Computed values

Q: What does r²SCAN give for the (0001) surface of 4H-Ge (P63/mmc) (20.0 Å film, hydrogen-capped) (remark: doubtful: it includes the strain energy of another functional's geometry)?
A: The E_surf with the bulk solid and H2 molecules as reference states is 0.267 J m-2.